crystal  space group  method  B0 [GPa]
Sr2Ba2Mg2P2BiSb  Cm, #8  PET-MAD-S 1.6 (machine-learned potential)  36